DFT results

According to r²SCAN+U fit to orders, Monte Carlo, bismuth nickel manganese oxide (Bi2NiMnO6) [P21/c] has a TC (energy-mapping method) of 147 K. As measured, Bi2NiMnO6 (distorted double perovskite) has a Curie temperature of 140 K (synthesised at 6 GPa).
At the r2SCAN level, CoNi14In7 [Amm2] shows a largest atomic magnetic moment of 1.77 μ_B, a μ0M of 0.00 T, a Fermi-level spin polarization magnitude of 0.0 % and a min(E_non-FM) − EFM of -10 meV per magnetic atom.
According to r2SCAN, Mn3Ni2Ga [Pmmm] has a formation enthalpy of -0.24 eV per atom.
At the HSE06 level, K2Pb2TeSe2 [I212121] shows a calculated minimum direct energy gap of 1.37 eV.
According to r2SCAN, LuCdAl [P-6m2] has a volume of 21.6 A^3/atom.
At the r2SCAN level, KSb5O12 [Cm] shows a calculated bandgap of 2.09 eV.
According to r²SCAN+rVV10, Rb2TeBr2F4 [I4/mmm] has a formation enthalpy of -2.14 eV per atom.
At the r2SCAN level, Li8Hg3S6 [C2] shows a formation enthalpy of -1.08 eV per atom.